Compound  Symmetry  System  measured  Theory  Theoretical band gap [eV]
La₄InSbS₉  P4₁2₁2  geometry: r2SCAN  optical gap = 2.07 eV  B3LYP  3.62